Computed values

hexagonal close-packed yttrium (11-20), t_film = 7.2 Å | rev-vdW-DF2 | density of states N(E) averaged over approximately EF ± 0.2 eV 1.863 states/eV per atom